DFT results

Calculations on wolframite-type ScNbO4 (001) (10.1 Å slab) with SevenNet-0+D3(BJ) (machine-learned potential) yield a surface energy of 1.42 J m⁻². Calculations on the (010) surface of monoclinic ZrO2 (space group P21/c) (5.2 Å film) with GGA-PBE yield an electron affinity χ of 1.71 eV. Measurements on ZrO2 (phase not stated) find an electron affinity of 2.5 eV. Calculations on a N_O center (site 8 of 8) in Hf3ZrO8 (space group P1) (1 out of 16) with LDA (remark: doubtful: it includes the strain energy of another functional's geometry) yield a ΔE_sub of 5.57 eV. Calculations on a Ga_Ge center (site 9 of 11) in Ge11Si (space group P3m1) (Ga doping level: 9.09%) with LDA yield a calculated electronic gap between occupied and empty levels of 0.000 eV. With LDA, we obtain for the (001) surface of B11 ZrAg (space group P4/nmm) (19.6 Å film) (remark: doubtful: it includes the strain energy of another functional's geometry) a surface energy of 2.58 J m⁻². With HSE06@PBE, we obtain for zincblende InP (110) (8.4 Å slab) a calculated lowest direct band-gap energy E_dir of 1.825 eV. Experiment gives bulk InP (zinc blende, F-43m) a band gap of 1.34 eV (300 K). With HSE06, we obtain for a Bi_Ge center (site 1 of 2) in Ge3SiO8 (space group Cmmm) (1 out of 6) a calculated electronic gap between occupied and empty levels of 0.000 eV. With LDA, we obtain for Mo2Co2Ni (110) (space group I4/mmm) (7.4 Å slab) (remark: doubtful: it includes the strain energy of another functional's geometry) a surface energy of 3.31 J m⁻². Calculations on a two-dimensional structure of InSbSeTe2 (space group R3m) (1-layer) with LDA (VWN) yield a calculated band gap of 0.44 eV. With PBE+rVV10L, we obtain for a neutral Mo_W center in WMoP2Cl2 (space group P3m1) ((0001) biaxial strain ε = +2.25%, 24-atom cell, relative to the pure elements) (remark: doubtful: it includes the strain energy of another functional's geometry) a defect formation enthalpy ΔHf of -0.46 eV. With GGA-PBEsol, we obtain for the (001) surface of scheelite-type CaMoO4 (space group I41/a) (8.7 Å film) (remark: doubtful: it includes the strain energy of another functional's geometry) a surface energy of 0.49 J m⁻². With GGA-PBE, we obtain for 3C-SiC (110) (H-capped slab of thickness 10.8 Å) an ionisation energy of 5.08 eV.